Simulation summary

crystal, system, theory, remark, change in the ferromagnetic slab's spin magnetic moment on monolayer formation [μB per molecule]
bare Ni(111), "ordered monolayer of the phosphonic acid C12H24F3O3P (R-PO(OH)2 → RPO3H* + ½ H2, R = 12,12,12-trifluorododecyl), 3.21 molecules per nm², 1 per cell", rev-vdW-DF2, not checked against measurements; uncertain by about 0.2 μB, 0.1